Calculated properties

surface reaction RhF2(ads) + H(ads) → RhF(ads) + HF(ads) on the Si-terminated (011) surface of MnP-type RhSi (lattice parameters b < a < c) by rev-vdW-DF2 (remark: the saddle is only one stage's, and another may be higher; DFT didn't follow the whole path; a reactant or product has no intact minimum) => Rh-F distance in the transition state (breaking bond) 2.03 Å, F-H distance in the transition state (forming bond) 1.47 Å, magnitude of the transition state's imaginary frequency (rigid slab) 358 cm-1, net Bader charge on the adsorbate in the transition state -1.44 e
surface reaction Rh(C2H5)F_ads → Rh(C2H5)_ads + F_ads on RhAl(110), Al/Rh termination by rev-vdW-DF2 => Rh-F distance in the transition state (breaking bond) 2.77 Å, magnitude of the transition state's imaginary frequency (rigid slab) 129 cm-1, net Bader charge on the adsorbate in the transition state -1.40 e, zero-point correction to the forward barrier -0.02 eV
dissociation of adsorbed RhF3 into adsorbed RhF2 and F on Rh(111) by rev-vdW-DF2 (remark: the saddle is mainly another motion than the bond's breaking) => Rh-F distance in the transition state (breaking bond) 1.99 Å, magnitude of the transition state's imaginary frequency (rigid slab) 93 cm-1, net Bader charge on the adsorbate in the transition state -0.87 e, zero-point correction to the forward barrier -0.02 eV